Simulation summary

When Ta4TiTl3 [Cmmm] is calculated with DFT (r2SCAN) (remark: doubtful: it includes the strain energy of another functional's geometry), the enthalpy of mixing ΔH_mix from the Cmmm end members Ti₅Tl₃ and Ta₅Tl₃ is 25.90 meV per atom. We ran hybrid DFT (HSE06) on a (100)-oriented ordered Cd₀.₄Zn₀.₆Se surface [I4̄m2] (6.1 Å slab) and found that its average nearest-neighbor distance is 2.484 Å, its film thickness measured between the outermost atomic centers is 4.620 Å and its minimum interatomic distance is 2.417 Å. When TaNiGe [Pnma] is calculated with MACE-MPA-0 (machine-learned potential), the formation energy per atom is -0.4 eV atom⁻¹. When a (100)-oriented NbRh₂Zn surface [I4/mmm] (4.0 Å slab) is calculated with MVS, the mean density of states in a window of roughly ±0.2 eV centred on E_F is 1.047 states/eV per atom.